| compound | symmetry | case | functional | remark | Sn 3d core-electron binding energy shift (ΔCEBE) relative to the pristine lattice [eV] |
|---|---|---|---|---|---|
| rutile SnO2 | P42/mnm | Re incorporated on the Sn sublattice, charge +3, atom: Sn with 6 O at 2.02 to 2.23 Å, 3.2 Å from the defect | PBEsol ΔSCF on r2SCAN geometries | such values missed their lab check, which had only other elements; less sure, as charge may have moved towards the hole | 1.30 |